{"compound": "IrS6Ta2", "space_group": "C2/m", "method": "r²SCAN+rVV10", "D(E_F) [per eV per atom]": 0.14}
{"compound": "NiPtScZn", "space_group": "I-4m2", "method": "r2SCAN", "plasma frequency [eV]": 5.07, "Fermi velocity v_F (rms) [×10⁵ m/s]": 6.65, "resistivity–mean free path product (ρλ) [×10⁻¹⁶ Ω m²]": 13.0, "minimum plasma energy ħω_p [eV]": 3.54, "maximum Drude plasma frequency [eV]": 7.23, "ρ × λ (best axis) [×10⁻¹⁶ Ω m²]": 6.22}
{"compound": "Br5Hg2K2", "space_group": "C2/m", "method": "r²SCAN+rVV10", "reflection dip wavelength λ_dip [nm]": 550, "reflectivity at the dip wavelength [%]": 7}
{"compound": "TlPTeO5", "space_group": "P-1", "method": "r2SCAN", "m_h* (21° from c) [m_0]": 1.9, "hole eff. mass (26° from a) [m_0]": 3.9, "hole effective mass at 18° from the normal to the ac plane [m_0]": 8.1}